Calculated properties

## amorphous InGaZnO4, In atom (with a share of the trapped electrons; neighbours O at 2.16, 2.23, 2.32 and 2.39 Å; nearest metal Ga at 3.30 Å; 3.45 Å from the defect) at interstitial H (charge -1; as a hydroxyl; nearest metals Ga at 2.4 Å, Ga at 2.5 Å, Ga at 2.7 Å, In at 2.8 Å and Ga at 2.9 Å)
r2SCAN results
remark: such values missed their lab check, which had only other elements; a learned potential made the glass; it may ionize in a larger cell; metals trap two of the electrons, and in HSE06 such forms are almost never as stable as charge +1
¹¹⁵In NQCC (C_Q): -216 MHz
electric-field-gradient (EFG) asymmetry η: 0.21